DFT results

Mg2SiAl2 (space group P2/m) / PET-OMAD-S (machine-learned potential) / B_0 61 GPa